First-principles data

We ran r2SCAN + T-matrix and Boltzmann transport on Pd on C's site in 4H-SiC (P63mc) (4H polytype, hexagonal (h) C site, charge +2, no free-carrier scattering, 1e20 defects/cm³, averaged over directions) (remark: this method missed its lab check on dopants that give free carriers; the defect's scattering is probably a little low) and found that its relative decrease in lattice thermal conductivity κ_L at 300 K is 64 % and its added lattice thermal resistivity Δ(1/κ_L) at 300 K is 4.1 m K/kW.